r²SCAN+rVV10 gives a C atom (bonded to 3 H and S) of intact adsorbed MeSH on am-HfO2 with a surface OH concentration of 6.7 per nm² (surface coverage 0.84 nm⁻²) (remark: one small patch, and a learned potential made the glass) a d(C–H) of 1.09 Å, a d(C–S) of 1.81 Å and a height h above the top non-H atom of the adsorbate-free slab of -0.6 Å. r²SCAN+rVV10 gives a C atom (bonded to H and 2 C, and to Ru of the surface) of intact adsorbed Pt(MeCp)Me3 on Ru(0001), with a quarter layer of O in hcp hollows (2×2) (coverage 0.99 per nm²) (remark: partly dissociated, with a bond stretched by over 18%) a d(C–H) of 1.10 Å, a shortest C-C bond distance of 1.46 Å, a longest C–C bond of 1.47 Å, an adsorbate–surface C–Ru bond length of 2.21 Å and a height h above the top non-H atom of the adsorbate-free slab of 1.0 Å. r²SCAN+rVV10 gives a C atom (in CH3; bonded to 3 H, and to O of the surface) of reacted SiMe3(NMe2) (split into C4H12NSi (on Ir and O) and CH3 (on O)) on Ir(111) surface with a 1/4 ML (2×2) oxygen overlayer in fcc hollow sites (surface coverage 0.98 nm⁻²) (remark: other products may be lower) a d(C–H) of 1.09 Å, an adsorbate–surface C–O bond length of 1.44 Å and a height h above the top non-H atom of the adsorbate-free slab of 1.7 Å. r²SCAN+rVV10 predicts that a C atom (bonded to H, 2 C and Co; one of 5 alike) of intact adsorbed CoCp(CO)2 on bare RuAl(110) surface (surface coverage 1.00 nm⁻²) has a d(C–H) of 1.08 Å, a shortest C-C bond distance of 1.41 Å, a longest C–C bond of 1.43 Å, a d(C–Co) of 2.14 Å and a height h above the top non-H atom of the adsorbate-free slab of 3.1 Å. r²SCAN+rVV10 predicts that a C atom (in C2H5; bonded to 2 H and C, and to Si of the surface) of reacted ZnEt2 (split into C2H5Zn (on Ni and Si) and C2H5 (on Si)) on bare NiSi (010) substrate (Pnma axes, b < a, c) (surface coverage 0.44 nm⁻²) (remark: the thin slab distorts; the surface is metastable, as it has a lower form; other products may be lower) has a d(C–H) of 1.10 Å, a C–C bond length of 1.53 Å, an adsorbate–surface C–Si bond length of 1.90 Å and a height h above the top non-H atom of the adsorbate-free slab of 2.0 Å. r²SCAN+rVV10 gives a C atom (in C9H24HfN3; bonded to 3 H and C; one of 3 alike) of the adsorbed product of the step O-H* + Hf(NEtMe)4 → O-Hf(NEtMe)3* + HNEtMe on hydroxyl-covered (0001) face of alpha-Al2O3 bearing 15.3 bridged OH groups per square nanometre (surface coverage 0.73 nm⁻²) (remark: the product may have lower forms) a d(C–H) of 1.09 Å, a C–C bond length of 1.53 Å and a height h above the top non-H atom of the adsorbate-free slab of 3.4 Å. r²SCAN+rVV10 gives a C atom (bonded to H, N and C, and to 2 W of the surface) of intact adsorbed pyridine on clean W(110) surface (surface coverage 0.88 nm⁻²) a d(C–H) of 1.12 Å, a d(C–N) of 1.41 Å, a C–C bond length of 1.46 Å, a smallest r(C–W) to a substrate atom of 2.42 Å, a maximum C–W bond distance to the substrate of 2.55 Å and a height h above the top non-H atom of the adsorbate-free slab of 1.9 Å. r²SCAN+rVV10 predicts that a C atom (in C2H6AlO; bonded to 3 H and C) of the adsorbed product of the step O-AlEt2* + H2O → O-AlEt(OH)* + C2H6 (earlier: AlEt3 monomer binds at O-H and loses Et as C2H6) on (101) surface of α-cristobalite SiO2 with a single-silanol density of 4.9 nm⁻² (surface coverage 0.61 nm⁻²) (remark: the product may have lower forms) has a d(C–H) of 1.09 Å, a C–C bond length of 1.54 Å and a height h above the top non-H atom of the adsorbate-free slab of 1.8 Å. r²SCAN+rVV10 gives a C atom (bonded to H and 2 C; C-C 1.39 Å; the lower in binding energy of 2 such) of gaseous benzenethiol (PhSH) (free gas-phase molecule) a d(C–H) of 1.08 Å. r²SCAN+rVV10 predicts that a C atom (bonded to 3 H and S) of intact adsorbed MeSH on clean Mo(110) surface (surface coverage 0.89 nm⁻²) (remark: at best metastable, as a reacted form is lower) has a d(C–H) of 1.09 Å, a d(C–S) of 1.83 Å and a height h above the top non-H atom of the adsorbate-free slab of 3.4 Å. r²SCAN+rVV10 gives a C atom (in C2H6Ga; bonded to 3 H and Ga; one of 2 alike) of reacted GaMe3 (split into C2H6Ga (on Si) and CH3 (on Si)) on bare Si(100) slab with p(2×2) dimer buckling (surface coverage 0.85 nm⁻²) (remark: other products may be lower) a d(C–H) of 1.09 Å, a d(C–Ga) of 1.96 Å and a height h above the top non-H atom of the adsorbate-free slab of 3.0 Å. r²SCAN+rVV10 predicts that a C atom (bonded to H, O and 2 C; one of 2 alike) of gaseous isopropoxodimethylaluminium dimer ([AlMe2(OiPr)]2) (isolated molecule) has a d(C–H) of 1.10 Å, a d(C–O) of 1.44 Å and a C–C bond length of 1.52 Å. r²SCAN+rVV10 gives a C atom (bonded to 3 H and N; 1.9 Å above the adsorbate-free surface's top heavy atom) of intact adsorbed SiMe3(NMe2) on bare β-Si3N4 (0001) surface (surface coverage 0.67 nm⁻²) (remark: the surface is metastable, as it has a lower form; at best metastable, as a reacted form is lower) a d(C–H) of 1.09 Å and a d(C–N) of 1.51 Å. r²SCAN+rVV10 predicts that a C atom (in C7H7O; bonded to 2 H, O and C) of reacted benzaldehyde (turned into C7H7O (with H from the slab, on Si)) on Si0.5Ge0.5(100)-(2×1), with one H on each dimer atom (coverage 0.82 per nm²) (remark: one random arrangement of the alloy; other products may be lower) has a d(C–H) of 1.10 Å, a d(C–O) of 1.42 Å, a C–C bond length of 1.50 Å and a height h above the top non-H atom of the adsorbate-free slab of 2.6 Å. r²SCAN+rVV10 predicts that a C atom (bonded to H and 2 C; one of 2 alike) of gaseous bis(acetylacetonato)nickel (Ni(acac)2) (isolated molecule) has a d(C–H) of 1.08 Å and a C–C bond length of 1.39 Å. r²SCAN+rVV10 predicts that a C atom (in C5H5Mg; bonded to H, 2 C and Mg; one of 3 alike) of reacted MgCp2 (split into C5H5Mg (on O and Zn) and C5H5 (on In)) on clean a-InGaZnO4 slab (surface coverage 0.86 nm⁻²) (remark: one small patch, and a learned potential made the glass; other products may be lower) has a d(C–H) of 1.08 Å, a shortest C-C bond distance of 1.40 Å, a longest C–C bond of 1.43 Å, a d(C–Mg) of 2.32 Å and a height h above the top non-H atom of the adsorbate-free slab of 1.8 Å. r²SCAN+rVV10 predicts that a C atom (bonded to H and 2 N; C-N 1.33 to 1.35 Å) of intact adsorbed 1,2,4-triazole on bare Cu(111) (coverage 1.14 per nm²) has a d(C–H) of 1.08 Å and a height h above the top non-H atom of the adsorbate-free slab of 3.1 Å. r²SCAN+rVV10 predicts that a C atom (bonded to H and 2 C, and to Co of the surface; C-C 1.43 to 1.44 Å, C-surface Co 2.39 Å) of intact adsorbed aniline on clean Co(0001) surface (surface coverage 1.19 nm⁻²) has a d(C–H) of 1.09 Å and a height h above the top non-H atom of the adsorbate-free slab of 2.0 Å. r²SCAN+rVV10 gives a C atom (in C4H12NSi; bonded to 3 H and C; one of 2 alike) of the adsorbed product of the step O-H* + SiH2(NEt2)2 → O-SiH2(NEt2)* + HNEt2 on hydroxylated m-ZrO2(-111) at a bridging OH coverage of 4.5 nm⁻² (surface coverage 0.75 nm⁻²) (remark: the product may have lower forms) a d(C–H) of 1.09 Å, a C–C bond length of 1.52 Å and a height h above the top non-H atom of the adsorbate-free slab of 2.2 Å. r²SCAN+rVV10 gives a C atom (bonded to H and 2 C, and to Ti of the surface) of intact adsorbed (benzene)(1,3-cyclohexadiene)ruthenium on bare TiN(100) surface (surface coverage 0.86 nm⁻²) (remark: partly dissociated, with a bond stretched by over 18%) a d(C–H) of 1.09 Å, a shortest C-C bond distance of 1.37 Å, a longest C–C bond of 1.44 Å, an adsorbate–surface C–Ti bond length of 2.56 Å and a height h above the top non-H atom of the adsorbate-free slab of 2.4 Å. r²SCAN+rVV10 predicts that a C atom (bonded to 2 H, C and S) of gaseous butanethiol (BuSH) (free gas-phase molecule) has a d(C–H) of 1.09 Å, a C–C bond length of 1.52 Å and a d(C–S) of 1.82 Å. r²SCAN+rVV10 gives a C atom (bonded to H and 2 C) of gaseous 2,2,6,6-tetramethyl-3,5-heptanedione (enol) (Hthd) (free gas-phase molecule) a d(C–H) of 1.08 Å, a shortest C-C bond distance of 1.37 Å and a longest C–C bond of 1.43 Å.